Calculated properties

Br-covered Ti(0001) (3.4 Br atoms per nm² on the terrace), etch step *TiBr2 + *Br → TiBr3(g) (the Ti is an adatom, and takes Br from the terrace), surface area of 1.19 nm² per cell / RPBE//r²SCAN+rVV10 (remark: not checked against measurements; its electronic state is in doubt; r2SCAN+rVV10's magnetism here may be an artefact) / reaction energy to the adsorbed products, before desorption 0.05 eV
amorphous In-Zn oxide (In:Zn = 1:1), O atom (bonded to 3 In; to 3 In and 1 Zn without the defect; 2.62 Å from the defect) at an O vacancy holding one H (charge +1; as H on metal; the missing O was bonded to 1 In and 2 Zn; nearest metals Zn at 1.8 Å, Zn at 1.9 Å, In at 2.4 Å, In at 3.4 Å and Zn at 3.5 Å) / LAK on r²SCAN geometries (remark: such values missed their lab check; a learned potential made the glass) / ¹⁷O quadrupolar coupling constant C_Q 5.52 MHz
4H-SiC (P63mc), defect pair of a Mg atom occupying a Si lattice site and a Mg atom occupying a Si lattice site, 4H polytype, charge -1, spin 3/2, on the hexagonal site of Si and the quasi-cubic site of Si, about C1 symmetry, nucleus: Mg with 4 C at 2.05 to 2.15 Å, part of the defect, 2.09 Å from the atom with the most spin / PBEsol on HSE06 geometries / e²qQ/h for ²⁵Mg -9.41 MHz / N↑ − N↓ in the atom's Voronoi cell 0.066 electrons
a-In-Ga-O (cation ratio In:Ga = 1:1), Ga atom (bonded to 5 O at 1.91 to 2.03 Å), defect-free, melt-quenched sample 8 / LAK on r²SCAN geometries (remark: such values missed their lab check; a learned potential made the glass) / NQCC C_Q for Ga-71 24.0 MHz
PtCp adsorbed on Pt(111) / rev-vdW-DF2 / net Bader charge of the adsorbate 0.40 e / work function shift on adsorption at 1 adsorbate per 1.29 nm² -1.32 eV / top harmonic vibrational frequency of the adsorbed species 3166 cm-1
amorphous In-Ga-Zn oxide (In:Ga:Zn = 4:1:1), In atom (with a share of the trapped electrons; neighbours O at 2.04, 2.10, 2.29 and 2.36 Å; nearest metal In at 2.66 Å; 2.27 Å from the defect) at an O vacancy (charge 0; the missing O was bonded to 3 In; nearest metals In at 1.5 Å, In at 2.3 Å, In at 2.8 Å, In at 3.8 Å and In at 3.9 Å) / LAK on r²SCAN geometries (remark: such values missed their lab check, which had only other elements; a learned potential made the glass; includes a lasting rearrangement of the glass) / C_Q (e²qQ/h) of ¹¹⁵In 265 MHz / quadrupole asymmetry parameter η 0.55
Nb-doped α-Ga2O3 (space group R-3c), 1.56% Nb on the Ga sublattice, 6.5×10²⁰ cm⁻³, periodic neutral impurities, r2SCAN lattice of the undoped host, spin-orbit coupling neglected / r²SCAN (remark: not checked against measurements; dopant states pin the Fermi level, so the carrier count is an estimate) / band centre of the lowest spin-majority Nb d band within the conduction band, measured from the valence band maximum 3.93 eV / bottom edge of the lowest Nb d level (majority spin) in the CB relative to the VBM 3.92 eV / upper edge of the lowest majority-spin Nb d band in the conduction band, above the VBM 3.93 eV / electron filling of the lowest-lying majority-spin niobium d level within the conduction band 94 % / Nb weight of the lowest majority-spin Nb d level in the conduction band 79 %
hydroxylated MgO(111) slab bearing 13.1 bridging OH per nm², etch step *Mg + *OH + HF(g) + H2O(g) → *Mg-F + H2O(g) + H2O(g) (HF turning OH into H2O, with H2O as the proton's relay), simulation cell of 0.91 nm² / HSE06-D3(BJ)//r²SCAN+rVV10 (remark: not checked against measurements) / pre-reaction coadsorption energy of the two molecules (negative values indicate binding) -1.23 eV / ΔE_rxn with reactants and products at infinite separation -0.88 eV
Si2Cl6 adsorbed on Cl-terminated Si(111), with one Cl on each top Si atom, not dissociated, surface concentration 0.87E14 cm-2 / rev-vdW-DF2//r²SCAN+rVV10 (remark: not checked against measurements) / adsorption energy, defined as E(adsorbate/surface) − E(surface) − E(free adsorbate) -0.33 eV
alpha-quartz SiO2 (P3221), Mg on Si's site next to Sn on Si's site, charge -1, spin 1/2, about C1 symmetry, nucleus: Sn with 4 O at 1.90 to 1.93 Å, part of the defect, 1.93 Å from the atom with the most spin / HSE (remark: HSE06, which gave the structure, may spread the hole too far; the isotropic part lacks core polarization) / isotropic component of the tin-119 hyperfine tensor 460 MHz / anisotropic part (A∥ − a)/2 of the ¹¹⁹Sn hyperfine interaction -11.3 MHz
aqueous [Ce(H3SiO4)(H2O)7]³⁺/²⁺ couple, ligand, in any protonation state: silicate / LC-ωPBE-D3(BJ)/SMD//B3LYP-D4 with no outer waters and a literature proton hydration energy (remark: the same calculation in ωB97M-V/SMD missed its lab check; the method's mean absolute error on like measurements is 0.44 V) / E°_red (vs. SHE) 2.41 V
SiH3 on Cl-precovered Mo(321) (7.2 Cl/nm²), in-plane cell area 1.11 nm² / rev-vdW-DF2 / shortest Si–Mo bond length between adsorbate and surface 2.52 Å / shortest H–Mo bond length between adsorbate and surface 1.86 Å / length of the longest Si-H bond within the adsorbed species 1.72 Å
Si vacancy with added 3 H near the interface of SiO2 on 4H-SiC(11-20), 2.3 Å on the 4H-SiC side of interface 1 / r²SCAN (remark: one site in one model; the defect moves or rebonds away from this site; not checked against measurements) / E_b relative to 3 free H atoms (positive if bound), at fixed charge q = -1 11.97 eV
the gas-phase dissociative ionization e⁻ + Cu(nacnac)(OH2) → Cu(OH2) + nacnac⁺ (rearranged) + 2 e⁻, nacnac: N,N'-dimethyl-2,4-pentanediiminato / B2GP-PLYP-D3(BJ)//ωB97X-D3(BJ) (remark: not checked against measurements) / thermochemical reaction threshold ΔE(0 K) 8.20 eV
beta-Ga2O3 (C2/m), Rh atom occupying a Ga lattice site, charge +1, spin 1/2, on the Ga site with 6 O at a mean 2.00 Å, about Cs symmetry, nucleus: Ga with 4 O at 1.82 to 1.90 Å, 3.34 Å from the atom with the most spin / PBEsol on HSE06 geometries / ⁶⁹Ga quadrupole coupling constant 19.8 MHz / N↑ − N↓ in the atom's Voronoi cell 0.004 electrons
wurtzite ZnO (P63mc), P atom occupying an O lattice site, M_tot = 0 μ_B at q = +5, M_tot = 1 μ_B at q = +4, metastable state at q = +5 / DD-r²SCAN (remark: it has rearranged away from the named sites; the same atoms are lower as another defect; one charge is never the lowest (negative U); an unsure charge correction; from an extrapolated curve; such barriers missed their lab check, and real ones can be far lower) / height of the crossing point above the initial-state minimum in the configuration coordinate diagram, electron capture at q = +5 0.06 eV / electron capture barrier from Marcus theory (initial charge state +5) 0.04 eV / Marcus barrier height for hole trapping at the defect with charge +4 0.04 eV
CH3OH* → CH2OH* + H* step on the (0001) facet of Ru precovered with 1.3 DMBD per nm², 1.59 nm² cell, dmbd: 2,3-dimethylbutadiene / RPBE//rev-vdW-DF2 (remark: any barrier to entering the layer is left out) / E_TS relative to the gas-phase reactant 0.97 eV
(001)-oriented polar orthorhombic HfO2 (space group Pca2_1) between short-circuited (110)-oriented tungsten electrodes, ferroelectric thickness 8 cation layers, mismatch strain applied to the bcc W metal, abrupt junctions, one domain, P referred to centrosymmetric cubic fluorite / r²SCAN+rVV10 (remark: not checked against measurements) / out-of-plane internal field E_int in the film (positive if parallel to the polarization) 2.8 MV/cm
h-BN, defect pair of a B antisite on the N site and a Mg atom occupying a B lattice site, at the experimental lattice parameters, charge state +1 / r²SCAN (remark: the vacancy's electrons may be shared out unevenly) / avg. Bader charge (2 B sites, 1.7 Å from defect center) 1.30 e / Bader atomic charge at a single B site (distance to defect centre: 1.9 Å) 1.19 e / avg. Bader charge (2 N sites, 2.3 Å from defect center) -2.26 e / avg. Bader charge (2 N sites, 2.7 Å from defect center) -2.20 e / Bader atomic charge at a single B site (distance to defect centre: 2.7 Å) 2.21 e / avg. Bader charge (2 N sites, 2.9 Å from defect center) -2.22 e
β-Si3N4, Rh atom occupying a Si lattice site, charge -1, spin 1, about C1 symmetry, nucleus: Si with 4 N at 1.68 to 1.77 Å, 2.85 Å from the atom with the most spin / r²SCAN on HSE06 geometries / N↑ − N↓ in the atom's Voronoi cell 0.005 electrons
amorphous-phase In2O3, O atom (bonded to 4 In; 3.07 Å from the defect) at interstitial H (charge -1; as a hydroxyl; nearest metals In at 2.5 Å, In at 2.7 Å, In at 2.8 Å, In at 2.9 Å and In at 2.9 Å) / LAK on r²SCAN geometries (remark: such values missed their lab check; a learned potential made the glass; it may ionize in a larger cell; metals trap two of the electrons, and in HSE06 such forms are almost never as stable as charge +1; includes a lasting rearrangement of the glass) / ¹⁷O quadrupolar coupling constant C_Q 4.35 MHz
reaction Ni(cyclo[C(CHCH3)CHCHCHCH])(EtCp)* → Ni(EtCp)* + cyclo[C(CHCH3)CHCHCHCH]* on Al-terminated NiAl(100) / harmonic transition-state theory on rev-vdW-DF2 (remark: this method missed its lab check on barriers) / log10 of the reverse reaction rate per site in s⁻¹ at unit coverages and 300 °C -0.3
GB diffusion of Pt in the Σ5 (210)[001] symmetric tilt GB of fcc Rh / GGA-PBEsol (remark: the same calculation in r2SCAN missed its lab check) / segregation energy from the energetically most favorable site in bulk rhodium (negative if exothermic) -0.28 eV
a free-standing (001) film of 6 cation layers cut from monoclinic (P21/c) ZrO2, 2×1 cell, bare, doped with 2 In for Zr and 1 O vacancy per 54 Å² cell, dopants in the second cation layer / r²SCAN on r²SCAN+rVV10 geometries (remark: not checked against measurements) / E_sol per In (bixbyite In2O3 → monoclinic ZrO2) 0.608 eV per In / change in E_vac(dopant side) − E_vac(far side) due to doping -1.12 eV